Calculated properties

* α-quartz SiO$_{2}$(0001), geminal silanol density 9.7 nm⁻², loaded with 2.8 nm⁻² HF, one impact of a neutral 25 eV Ar atom, incident along the normal, on a line that passes 1.49 Å from H 2.4 Å above the top and 1.65 Å from O 1.6 Å above the top, slab at 0 K: PBEsol on r2SCAN geometries (remark: not checked against measurements; a longer run might end differently; one trajectory, not a mean) reaction energy for initial slab + free projectile → relaxed slab + outgoing species at rest 1.54 eV